Calculated properties

crystal; symmetry; case; theory; remark; result
Ru(C2H4) → Ru + C2H4 (gas phase); -; -; r²SCAN-D4//ωB97X-D3(BJ); "not checked against measurements; an atom's spin-orbit lowering may be too small"; bond dissociation energy (BDE) at 0 K 1.72 eV
Si2ON2; Cmc21; K on Si's site; DD-RSH-CAM; -; lowest stable charge state q -3 e